First-principles data

[HSE06] AgPdSr2 in P4/mmm, (110) surface plane, slab thickness = 10.6 Å: calculated band gap = 0.00 eV
[r2SCAN] ZnSr2SeO6 in Fm-3m: calculated band gap = 0.64 eV
[HSE06] Pd2Hf3Si4 in C2/m: calculated band gap = 0.00 eV
[HSE06] Sc2Sb, (101) slab, approximately 7 Å thick, with Cu on the outermost Sc sites: calculated band gap = 0.00 eV
[HISS] Pd4Se2Te3S3 in P1: calculated band gap = 0.00 eV
[HSE03] Mo2TaTi in Cmcm: calculated band gap = 0.00 eV
[HSEsol] CaLaNiCu in Amm2, (010) surface, 3.9 Å film: calculated band gap = 0.00 eV
[HSE06] Sc3As2S in P-3m1, (10-10) surface plane, slab thickness = 9.8 Å: calculated band gap = 0.00 eV
[HISS] Ir2BiO6 in P-31m, (11-20) surface, 10.6 Å film (remark: not the ground state; doubtful): calculated band gap = 0.79 eV
[HSE06] Sr2GeNAs in P2_1/m, (010) surface plane, slab thickness = 7.9 Å: calculated band gap = 0.71 eV
[PBEsol] Co3FeMn2Sc2C2 in Fmmm: calculated band gap = 0.00 eV
[HSE06] CoFCl in P21/m, sheet, 1 layer: calculated band gap = 4.40 eV